Calculated properties

[PET-MAD-S 1.6 (machine-learned potential)] Al2In3P4Sb [R3m, rhombohedral]: atomic volume = 25.4 A^3/atom
[GGA-PBEsol] AlGa3P2Sb2 [P3m1, trigonal], [11-20] axis strained uniaxially by +1%: atomic volume = 24.4 A^3/atom
[HSE06 hybrid DFT] Al2Ga2SrY [Imm2, orthorhombic]: atomic volume = 21.3 A^3/atom
[HSE06 hybrid DFT] Ge2Mo3Nb3Si [P-62m, hexagonal]: atomic volume = 15.5 A^3/atom